Computed values

- monoclinic hafnium dioxide, Nb_Hf, charge state +1, free-carrier scattering neglected, defect concentration 1 × 10²⁰ cm⁻³, directionally averaged: PBEsol (partly with r2SCAN force constants) + T-matrix and Boltzmann transport (remark: the same calculation in r2SCAN missed its lab check on dopants that give free carriers; the host's anharmonic force constants fit less well than usual) lattice thermal conductivity at 300 K (with only the defect's mass change) 12.7 W/(m K)
- cubic magnesia (MgO) (No. 225), Ag_Mg, defect charge -1, concentration 1e20 cm⁻³, carrier-phonon scattering not included: r2SCAN + T-matrix and Boltzmann transport (remark: this method missed its lab check on dopants that give free carriers) lattice thermal conductivity at 300 K (with only the defect's mass change) 44.0 W/(m K)
- c-elemental silicon, Bi_Si, defect charge +1, concentration 1e20 cm⁻³, carrier-phonon scattering not included: HSE06 (partly with r2SCAN force constants) + T-matrix and Boltzmann transport (remark: the same calculation in r2SCAN missed its lab check on dopants that give free carriers; from a small supercell, whose images affect the defect strongly) lattice thermal conductivity at 300 K (free paths limited by boundaries to 20 nm) 13.8 W/(m K), lattice thermal conductivity at 300 K (free paths limited by boundaries to 100 nm) 26.7 W/(m K), lattice thermal conductivity at 300 K (free paths limited by boundaries to 1000 nm) 38.1 W/(m K)
- 4H-carborundum, Ru_Si, polytype 4H, site Si_h, defect charge q = 0, directional avg.: r2SCAN + T-matrix and Boltzmann transport (remark: this method missed its lab check) lattice thermal conductivity at 300 K (1e17 defects/cm³) 424 W/(m K), lattice thermal conductivity at 300 K (1e18 defects/cm³) 396 W/(m K), lattice thermal conductivity at 300 K (1e19 defects/cm³) 315 W/(m K), lattice thermal conductivity at 300 K (1e20 defects/cm³) 175 W/(m K)
- zinc-blende InAs (F-43m), S on As's site, charge +1, no free-carrier scattering, 1e20 defects/cm³: PBEsol (partly with r2SCAN force constants) + T-matrix and Boltzmann transport (remark: the same calculation in r2SCAN missed its lab check on dopants that give free carriers; the defect's scattering is probably a little low; the host's gap nearly or wholly closes in this functional) lattice thermal conductivity at 300 K (free paths limited by boundaries to 20 nm) 2.92 W/(m K), lattice thermal conductivity at 300 K (free paths limited by boundaries to 100 nm) 6.08 W/(m K), lattice thermal conductivity at 300 K (free paths limited by boundaries to 1000 nm) 11.8 W/(m K)
- cubic aluminium antimonide (AlSb) (No. 216), vacancy on Sb's site, defect charge +3, concentration 1e20 cm⁻³, carrier-phonon scattering not included: PBEsol (partly with r2SCAN force constants) + T-matrix and Boltzmann transport (remark: the same calculation in r2SCAN missed its lab check on dopants that give free carriers; the defect's scattering is probably a little low; a lower structure may have been missed; this charge state may not be the stable one) lattice thermal conductivity at 300 K (free paths limited by boundaries to 20 nm) 2.67 W/(m K), lattice thermal conductivity at 300 K (free paths limited by boundaries to 100 nm) 4.27 W/(m K), lattice thermal conductivity at 300 K (free paths limited by boundaries to 1000 nm) 6.49 W/(m K)
- diamond-cubic germanium, Ca_Ge, charge state -2, off-site Ca (interstitial–vacancy-like), free-carrier scattering neglected, defect concentration 1×10²⁰ cm⁻³: r2SCAN + T-matrix and Boltzmann transport (remark: this method missed its lab check on dopants that give free carriers) lattice thermal conductivity at 300 K (free paths limited by boundaries to 20 nm) 5.41 W/(m K), lattice thermal conductivity at 300 K (free paths limited by boundaries to 100 nm) 8.81 W/(m K), lattice thermal conductivity at 300 K (free paths limited by boundaries to 1000 nm) 13.2 W/(m K)
- zincblende gallium(III) phosphide, Hf_Ga, defect charge +1, concentration 1e20 cm⁻³, carrier-phonon scattering not included: PBEsol (partly with r2SCAN force constants) + T-matrix and Boltzmann transport (remark: the same calculation in r2SCAN missed its lab check on dopants that give free carriers; the defect's scattering is probably a little low; from a small supercell, whose images affect the defect strongly) lattice thermal conductivity at 300 K (free paths limited by boundaries to 20 nm) 5.66 W/(m K), lattice thermal conductivity at 300 K (free paths limited by boundaries to 100 nm) 10.6 W/(m K), lattice thermal conductivity at 300 K (free paths limited by boundaries to 1000 nm) 17.1 W/(m K)
- rhombohedral IGZO (ZnInGaO₄) (No. 160), Se_O, ordered model, neutral defect, O site with 1 Ga and 3 Zn nearest neighbors, orientational average: r2SCAN + T-matrix and Boltzmann transport (remark: this method missed its lab check; the real, disordered material conducts heat much less well) lattice thermal conductivity at 300 K (1e17 defects/cm³) 24.8 W/(m K), lattice thermal conductivity at 300 K (1e18 defects/cm³) 24.6 W/(m K), lattice thermal conductivity at 300 K (1e19 defects/cm³) 23.6 W/(m K), lattice thermal conductivity at 300 K (1e20 defects/cm³) 19.3 W/(m K), lattice thermal conductivity at 300 K (1e21 defects/cm³) 11.9 W/(m K)
- B4 zinc(II) oxide, In_Zn, defect charge +1, concentration 1e20 cm⁻³, carrier-phonon scattering not included: r2SCAN + T-matrix and Boltzmann transport (remark: this method missed its lab check on dopants that give free carriers; the defect's scattering is probably a little low) lattice thermal conductivity at 300 K (perpendicular to c) 35.7 W/(m K), lattice thermal conductivity at 300 K (along c) 38.1 W/(m K)
- zincblende aluminium arsenide, W_Al, defect density 1e20 cm-3, +1 charge state, 2 unpaired spins, electron-phonon scattering not included: HSE06 (partly with r2SCAN force constants) + T-matrix and Boltzmann transport (remark: the same calculation in r2SCAN missed its lab check on dopants that give free carriers; the defect's scattering is probably a little low; leaves out scattering by the defect's spin or reorientation) lattice thermal conductivity at 300 K (with only the defect's force-constant change) 66.9 W/(m K)
- BN (F-43m), Sn on B's site, charge +1, no free-carrier scattering, 1e20 defects/cm³: r2SCAN + T-matrix and Boltzmann transport (remark: this method missed its lab check on dopants that give free carriers; the defect's scattering is probably a little low) lattice thermal conductivity at 300 K (with only the defect's force-constant change) 437 W/(m K)